Simulation summary

GaAs (space group F-43m), Ga on As's site at the As core of the perfect 60° dislocation, Burgers vector 1/2⟨110⟩, line along ⟨110⟩, glide plane (111), core structure: glide set, with a 5/7 ring and a single period, one defect per 16.0 Å of line by r2SCAN -> nearest-neighbour distance of Ga in the bulk, charge state -1 2.38 Å, net charge on the gallium atom from Löwdin population analysis, for the bulk defect with total charge -1 -0.25 e, Hirshfeld moment on the Ga atom in the bulk crystal (q = -1) 0.20 μ_B
silicon (space group Fd-3m, No. 227), positive (interstitial-type) Frank partial with an Ga interstitial, Burgers vector 1/3⟨111⟩, line along ⟨110⟩, fault plane (111), core structure: 5/7 ring, with every atom fourfold, one defect per 15.4 Å of line by r2SCAN -> Ga nearest-neighbour distance at the dislocation core (q = +1) 2.31 Å, q_Löwdin(Ga) at the dislocation core, defect charge q = +1 0.10 e, distance r from the core center, most stable site, charge state +1 2.2 Å, Voronoi excess volume, before segregation, of its most favourable core site at charge +1 2.4 %